Calculated properties

ReFeP (210) surface in Pnma, no spin by r2SCAN -> vacuum work function 4.74 eV
Ba$_{2}$MgSe$_{3}$ in Pnma by HSE06 -> calculated VBM–CBM gap 2.86 eV
Bi$_{8}$In$_{3}$IrTa$_{3}$SbO$_{28}$ (100) surface in P1 by r2SCAN (remark: may be polar) -> surface energy 0.95 J/m^2
TlCuMg$_{23}$Cd$_{7}$S$_{32}$ (111) surface in Cm by r2SCAN -> surface energy 0.61 J/m^2
Ti3C in P-3m1 by PBEsol -> mean atomic volume 13.8 Å3/atom
CuZn$_{2}$AlP$_{8}$ in P2$_{1}$/c by HSE06 -> calculated VBM–CBM gap 1.11 eV
GaVO$_{4}$ (001) surface in P-1 by r2SCAN -> surface energy 0.63 J/m^2
Hf3Ir2CuInSb2 in Imm2 by PBEsol -> compression modulus 145 GPa
PbMg$_{2}$O$_{4}$ in P4$_{1}$22 by r2SCAN -> formation energy from the elements -2.10 eV per atom
Bi$_{2}$Sc$_{3}$Hf$_{4}$N$_{6}$ (0001) surface in P-3m1 by r2SCAN -> vacuum work function 3.65 eV
LiInP$_{2}$Se$_{6}$ in P-31c by the study of doping limits (r²SCAN+rVV10, against HSE06's band edges) -> n-type doping limit below the conduction band minimum 0.29 eV
SiSe$_{2}$ in P2$_{1}$/c by a fit to the RPA's screening (on r²SCAN's bands) -> range-separation parameter μ 1.19 Å⁻¹
LaCuS2 in P21/c, (11-1) surface by r2SCAN -> surface energy 0.47 J/m^2
Rb$_{4}$Y$_{2}$CdHfO$_{8}$ (001) surface in Cmce by HSE06, as a correction to r²SCAN+rVV10 -> E$_{vac}$ − E$_{VBM}$ (HSE06) 1.66 eV, electron affinity χ calculated with HSE06 -2.75 eV
ZnSbO3F in Pca21, (010) surface by band alignment in G0W0 (on r²SCAN's bands) -> E$_{vac}$ − E$_{VBM}$ at the G0W0 level 10.29 eV, G0W0 electron affinity of the most stable surface 7.33 eV
GdAl35N36 in P3m1 by HSE06 -> calculated VBM–CBM gap 5.15 eV